Calculated properties

Cd1 Pb3 Te4 (No. 47), (001) biaxial strain, ε = -1% | GFN1-xTB (tight binding) | lowest optical phonon at the zone centre (negative if imaginary): 22.34 cm⁻¹